First-principles data

formula	symmetry	case	theory	remark	result
MoN2Nb	P-6m2, No. 187	-	DFT (PBE)	-	cell volume per atom 10.4 Å³ per atom
Ge2HfSi2Ti	C2, No. 5	-	DFT (PBEsol)	-	DOS near EF (about ±0.2 eV) 0.348 states/eV per atom
Sb3Se2Te	P-3m1, No. 164	-	HSE03	doubtful: the k-points may have missed a band edge, or a crossing of bands	calculated highest occupied to lowest unoccupied eigenvalue gap 0.040 eV
MgPbSeTe	R3m, No. 160	point defect V_Te⁰, simulation box of 28 atoms	DFT (PBEsol)	-	average outward movement of the atoms coordinating the defect site -0.089 Å; maximum displacement of a host atom from its unrelaxed position 0.392 Å